GW (G0W0 from r2SCAN) run on AlCuSc2O5 [No. 156], using the Sc2CuGaO5 cell parameters finished: calculated VBM–CBM gap = 1.19 eV
HSE06+D3(BJ) run on PtSn2HfS8 [No. 10] finished: calculated VBM–CBM gap = 1.74 eV
PBEsol+DMFT run on Cu4AgCo3 [No. 8], sheared by +3.38% between the [100] and [010] axes finished: maximum dynamically screened moment of a d shell in the paramagnetic state = 1.187 μ_B, largest instantaneous d-electron local moment = 1.699 μ_B, mass enhancement m*/m = 2.975
DFT-LDA run on GaB3N2P2, sheet, +2% uniaxial strain in its plane, at right angles to a shortest lattice vector (remark: doubtful) finished: conduction band minimum below the vacuum level = 3.84 eV